Computed values

formula  symmetry  theory  result
SnAu2La5  I4/mcm, tetragonal  DFT-r2SCAN  minimum lanthanum–gold bond distance d_min 3.19 Å; minimum lanthanum–tin bond distance d_min 3.48 Å
ULa3K3Se8  R-3m, rhombohedral  r²SCAN+rVV10  minimum uranium–selenium bond distance d_min 2.86 Å; minimum lanthanum–selenium bond distance d_min 3.01 Å; minimum potassium–selenium bond distance d_min 3.32 Å
Al3PdRh2  P4/mmm, tetragonal  DFT-r2SCAN  minimum rhodium–aluminum bond distance d_min 2.58 Å; minimum palladium–aluminum bond distance d_min 2.65 Å
Na3I2Br  Immm, orthorhombic  r²SCAN+rVV10  minimum sodium–bromine bond distance d_min 2.99 Å; minimum sodium–iodine bond distance d_min 3.13 Å